{"formula": "glassy Co73Y19Hf8", "xc": "r²SCAN", "remark": "a learned potential made the glass", "harmonic vibrational heat capacity per unit mass at 500 K [J g⁻¹ K⁻¹]": 0.329, "harmonic vibrational heat capacity per unit mass at 600 K [J g⁻¹ K⁻¹]": 0.331}
{"formula": "Te50Se50 glass (at.%)", "xc": "r2SCAN+rVV10", "remark": "a learned potential made the glass", "harmonic vibrational heat capacity per unit mass at 100 K [J g⁻¹ K⁻¹]": 0.195, "harmonic vibrational heat capacity per unit mass at 150 K [J g⁻¹ K⁻¹]": 0.217, "harmonic vibrational heat capacity per unit mass at 200 K [J g⁻¹ K⁻¹]": 0.227, "harmonic vibrational heat capacity per unit mass at 250 K [J g⁻¹ K⁻¹]": 0.232, "harmonic vibrational heat capacity per unit mass at room temperature [J g⁻¹ K⁻¹]": 0.235, "harmonic vibrational heat capacity per unit mass at 400 K [J g⁻¹ K⁻¹]": 0.238}